Simulation summary

Ni3AuP8 (space group R-3); DFT (r2SCAN); states at the Fermi level per eV per atom of its element (Ni 3d): 0.42; states at the Fermi level per eV per atom of its element (Au 5d): 0.14; states at the Fermi level per eV per atom of its element (P 3p): 0.19
MgCoIn4 (space group Pmma); DFT (r2SCAN); states at the Fermi level per eV per atom of its element (Co 3d): 0.75; states at the Fermi level per eV per atom of its element (In 5s): 0.046; states at the Fermi level per eV per atom of its element (In 5p): 0.21
MgGaSb (space group Pnma); DFT (r2SCAN); states at the Fermi level per eV per atom of its element (Ga 4s): 0.024; states at the Fermi level per eV per atom of its element (Ga 4p): 0.092; states at the Fermi level per eV per atom of its element (Sb 5s): 0.027; states at the Fermi level per eV per atom of its element (Sb 5p): 0.040
LaCo6Zn6 (space group Immm); DFT (r2SCAN); states at the Fermi level per eV per atom of its element (La 5d): 0.61; states at the Fermi level per eV per atom of its element (La 4f): 0.059; states at the Fermi level per eV per atom of its element (Co 3d): 0.35; states at the Fermi level per eV per atom of its element (Zn 3d): 0.009
Pd2Cu2Ag3 (space group Cmmm); DFT (r2SCAN); states at the Fermi level per eV per atom of its element (Pd 4d): 0.25; states at the Fermi level per eV per atom of its element (Cu 3d): 0.14; states at the Fermi level per eV per atom of its element (Ag 4d): 0.046
Ta4W3Fe (space group Pmmm); DFT (r2SCAN); states at the Fermi level per eV per atom of its element (Ta 5d): 0.33; states at the Fermi level per eV per atom of its element (W 5d): 0.46; states at the Fermi level per eV per atom of its element (Fe 3d): 0.53
ZrPd9Te2 (space group P4/mmm); DFT (r2SCAN); states at the Fermi level per eV per atom of its element (Zr 4d): 0.40; states at the Fermi level per eV per atom of its element (Pd 4d): 0.40; states at the Fermi level per eV per atom of its element (Te 5s): 0.051; states at the Fermi level per eV per atom of its element (Te 5p): 0.84
Sr2PtCuGa4 (space group Amm2); DFT (r2SCAN); states at the Fermi level per eV per atom of its element (Sr 4d): 0.41; states at the Fermi level per eV per atom of its element (Pt 5d): 0.24; states at the Fermi level per eV per atom of its element (Cu 3d): 0.10; states at the Fermi level per eV per atom of its element (Ga 4s): 0.056; states at the Fermi level per eV per atom of its element (Ga 4p): 0.42
quadruple perovskite YCu3Mn4O12; r2SCAN+U; states at the Fermi level per eV per atom of its element (Y 4d): 0.009; states at the Fermi level per eV per atom of its element (Cu 3d): 0.10; states at the Fermi level per eV per atom of its element (Mn 3d): 0.43; states at the Fermi level per eV per atom of its element (O 2p): 0.083
TiNiSi-type MnCoGe; DFT (r2SCAN); states at the Fermi level per eV per atom of its element (Mn 3d): 0.094; states at the Fermi level per eV per atom of its element (Co 3d): 0.19; states at the Fermi level per eV per atom of its element (Ge 4s): 0.020; states at the Fermi level per eV per atom of its element (Ge 4p): 0.14
La5GaSn2 (space group I4/mcm); DFT (r2SCAN); states at the Fermi level per eV per atom of its element (La 5d): 0.95; states at the Fermi level per eV per atom of its element (La 4f): 0.076; states at the Fermi level per eV per atom of its element (Ga 4s): 0.019; states at the Fermi level per eV per atom of its element (Ga 4p): 0.30; states at the Fermi level per eV per atom of its element (Sn 5s): 0.017; states at the Fermi level per eV per atom of its element (Sn 5p): 0.19
LuAl (space group Pbcm); DFT (r2SCAN); states at the Fermi level per eV per atom of its element (Lu 5d): 1.00; states at the Fermi level per eV per atom of its element (Lu 4f): 0.003; states at the Fermi level per eV per atom of its element (Al 3p): 0.28